1. Cd4Zn3S6Se (R3m), neutral Cd vacancy (site 1 of 4), 42-atom cell: GAM (remark: doubtful: the moment doesn't fit the electron count, so bands are partly filled on this k-mesh) net μ_spin per cell 1.497 μ_B, maximum local spin moment 0.240 μ_B
2. TaCu (P4/nmm): PET-MAD-S 1.6 (machine-learned potential) wavenumber of the lowest-lying optical phonon at the Brillouin zone centre (negative if imaginary) 86.22 cm-1
3. hexagonal ScNi₆Ge₄ (scandium nickel germanide) (P6̄m2, no. 187), bismuth replacing germanium (9-fold site), 1-in-12 replacement: DFT-PBEsol (remark: doubtful: the average over energy may be far from the value at the Fermi level itself, and can even change the other way) average DOS within approximately ±0.4 eV of the Fermi level 0.530 states/eV per atom
4. tetragonal Ir₈Pt intermetallic (I4/mmm, no. 139), (100) surface, film 16.3 angstroms in thickness: DFT-HSE06 (remark: doubtful: it includes the strain energy of another functional's geometry) surface energy 3.32 J m-2
5. monoclinic InSeS (P2₁/c, no. 14), neutral oxygen interstitial, 24 atoms per supercell: DFT-HSE06 calculated maximum gap around the Fermi energy 2.136 eV, calculated ε(lowest unoccupied) − ε(highest occupied) 2.136 eV
6. FeIr3 (Pm-3m): DFT-r2SCAN (remark: doubtful) maximum local spin moment 3.276 μ_B
7. Cu5Al4 (I4/mmm): EAM (force field) (remark: without LO-TO splitting) highest Γ-point phonon frequency 329 cm-1
8. trigonal Al₄N₃P (P3m1, no. 156), tellurium replacing phosphorus, 1-in-4 replacement: DFT (LDA) (remark: doubtful: it includes the strain energy of another functional's geometry) substitutional energy 2.01 eV
9. trigonal SrGaSiH (P3m1, no. 156), (112̄0) surface, film 8.3 angstroms in thickness: LAK ionization potential 4.08 eV
10. orthorhombic Ba₂GaAsP (Pmmn, no. 59): SevenNet-0 (machine-learned potential) shear modulus (VRH average) 13.00 GPa, aggregate Young's modulus Y (VRH) 33.99 GPa, VRH Poisson's ratio 0.308, v_L (polycrystal) 3.126 km/s, speed of sound (shear waves, polycrystal) 1.647 km/s, elastic-constant Debye temperature T_D 174.1 K
11. tetragonal MnCo₃Ga₄ intermetallic (P4/mmm, no. 123), nickel replacing cobalt (8-fold site), 1-in-12 replacement: DFT-PBEsol average DOS within approximately ±0.4 eV of the Fermi level 0.545 states/eV per atom, electron spin polarization in an energy window around E_F -6.98 %, net μ_spin per cell 9.556 μ_B, maximum local spin moment 2.399 μ_B
12. trigonal Pt₂Al₃ intermetallic (P3̄m1, no. 164), hafnium replacing aluminum (6-fold site), 1-in-18 replacement: DFT-r2SCAN substitutional energy 0.95 eV
13. Ti4CN3 (Cmmm), F substituting for N (site 1 of 2), 16.7% F: DFT-HSE06 average DOS within approximately ±0.4 eV of the Fermi level 0.240 states/eV per atom
14. cubic Ca₂PtAu intermetallic (Fm3̄m, no. 225), zirconium replacing calcium, 1-in-16 replacement: r²SCAN+SOC average DOS within approximately ±0.4 eV of the Fermi level 0.480 states/eV per atom
15. tetragonal Zr₅Mo intermetallic (P4/mmm, no. 123), (101) surface, film 6.4 angstroms in thickness: DFT-HSE06 calculated bandgap energy 0.00 eV
16. orthorhombic In₄GaAs₂Sb₃ (Imm2, no. 44): PET-OMat-S (machine-learned potential) elastic-constant Debye temperature T_D 208.7 K
17. rhombohedral Ca₂Rh₃Pt intermetallic (R3̄m, no. 166), barium replacing calcium, 1-in-8 replacement: DFT-r2SCAN average DOS within approximately ±0.4 eV of the Fermi level 0.779 states/eV per atom
18. V4WIr5 (P4/mmm): DFT-HSE06 calculated bandgap energy 0.00 eV
19. rhombohedral Al₄PAsSb₂ (R3m, no. 160), neutral antimony on the phosphorus site, 32-site supercell, all Δμ = 0 relative to the elemental phases: DFT-PBEsol energy of formation 0.72 eV
20. cubic BaIr₂ intermetallic (P4₃32, no. 212), (001) surface, film 10.0 angstroms in thickness: DFT-r2SCAN average DOS within approximately ±0.2 eV of the Fermi level 0.614 states/eV per atom
21. tetragonal Ba₅Ga intermetallic (P4/mmm, no. 123), (110) surface, film 11.7 angstroms in thickness: r²SCAN+SOC (remark: doubtful: it includes the strain energy of another functional's geometry) surface energy 0.35 J m-2
22. rhombohedral Ir₃Co₄ intermetallic (R3̄m, no. 166): SevenNet-l3i5 (machine-learned potential) V/N 12.7 A^3/atom
23. orthorhombic Ba₄Zn₃Ge (barium zinc germanide) (Pmm2, no. 25), neutral zinc vacancy (site 1 of 3), 32-site supercell, all Δμ = 0 relative to the elemental phases: r²SCAN+SOC (remark: doubtful: it includes the strain energy of another functional's geometry) energy of formation 0.82 eV
24. trigonal TaW₃S₇Te (P3m1, no. 156), chlorine replacing sulfur (site 3 of 7), 1-in-28 replacement: DFT-r2SCAN average DOS within approximately ±0.4 eV of the Fermi level 0.259 states/eV per atom